SnWMoS6 (Cm, no. 8), -1% uniaxial strain along [010] / HSE06+D3(BJ) / computed bandgap energy: 0.91 eV